Crystal & Symmetry & Functional & Result & experimental value \\
\hline
HfONH & Pnma & r2SCAN & theoretical density 9.41 g/cc; cohesive energy E$_c$ 6.11 eV per atom & - \\
NiMg$_2$NaH$_5$ & I4/mcm & r2SCAN & theoretical density 2.66 g/cc; signed distance to the hull of all other phases (positive above) 102 meV per atom; cohesive energy E$_c$ 2.51 eV per atom & - \\
NiU$_2$C$_2$ & I4/mmm & r2SCAN & theoretical density 12.73 g/cc; signed distance to the hull of all other phases (positive above) -11 meV per atom; cohesive energy E$_c$ 6.45 eV per atom; DOS at E$_F$ 0.48 per eV per atom & - \\
LiMn2O2F3 & Cmcm & r2SCAN+U & theoretical density 3.65 g/cc; signed distance to the hull of all other phases (positive above) 36 meV per atom & - \\
BaPbB$_2$O$_6$ & R$\bar{3}$ & PBE & theoretical density 5.40 g/cc; signed distance to the hull of all other phases (positive above) -5 meV per atom; cohesive energy E$_c$ 5.74 eV per atom & - \\
RbFe(SO4)2 & C2/m & r2SCAN+U & theoretical density 2.98 g/cc & - \\
fergusonite YNbO4 & C2/c & r2SCAN+rVV10 & theoretical density 5.58 g/cc; signed distance to the hull of all other phases (positive above) -118 meV per atom; cohesive energy E$_c$ 7.27 eV per atom & density = 5.57 g/cm³ (β-fergusonite, calculated from cell) \\
ZrPdSn & P63mc & r2SCAN & theoretical density 8.64 g/cc; signed distance to the hull of all other phases (positive above) 79 meV per atom; cohesive energy E$_c$ 5.13 eV per atom; DOS at E$_F$ 0.23 per eV per atom & ZrPdSn (AgAsMg type, F-43m): density = 8.32 g/cm³ (powder, X-ray density) \\
YScNi2Si4 & Pmma & r2SCAN & theoretical density 4.88 g/cc; signed distance to the hull of all other phases (positive above) 11 meV per atom; cohesive energy E$_c$ 5.33 eV per atom; DOS at E$_F$ 0.34 per eV per atom & - \\
orthorhombic zinc germanium dinitride & - & PBE & theoretical density 5.88 g/cc; signed distance to the hull of all other phases (positive above) -162 meV per atom; cohesive energy E$_c$ 4.01 eV per atom & - \\
SnBa$_2$B$_2$S$_6$ & P$\bar{3}$ & r2SCAN & theoretical density 3.63 g/cc; signed distance to the hull of all other phases (positive above) 116 meV per atom; cohesive energy E$_c$ 4.58 eV per atom & - \\
imiterite (Ag2HgS2) & P21/c & r2SCAN+rVV10 & theoretical density 7.88 g/cc; signed distance to the hull of all other phases (positive above) -4 meV per atom; cohesive energy E$_c$ 2.81 eV per atom & density = 7.846 g/cm³ (imiterite, calculated from cell, X-ray) \\
FeCu$_3$S$_8$ & P2/m & PBE & theoretical density 4.35 g/cc; signed distance to the hull of all other phases (positive above) 48 meV per atom; cohesive energy E$_c$ 3.52 eV per atom; DOS at E$_F$ 0.42 per eV per atom & FeCu3S8 (fukuchilite, Pa-3): density = 4.86 g/cm³ (natural mineral, intergrown with pyrite and covellite) \\
LiFeO$_2$ (lithium iron dioxide) & I$\bar{4}$2d & r2SCAN+U & theoretical density 3.58 g/cc & LiFeO2 (cubic, Fm-3m): density = 4.368 g/cm³ (single crystal) \\
Nb$_4$B$_3$C$_2$ & Cmcm & r2SCAN & theoretical density 7.42 g/cc; signed distance to the hull of all other phases (positive above) -5 meV per atom; cohesive energy E$_c$ 7.38 eV per atom; DOS at E$_F$ 0.18 per eV per atom & - \\
V3Fe3B2C & P-62m & PBE & theoretical density 6.97 g/cc; signed distance to the hull of all other phases (positive above) 59 meV per atom; cohesive energy E$_c$ 6.14 eV per atom; DOS at E$_F$ 0.60 per eV per atom & - \\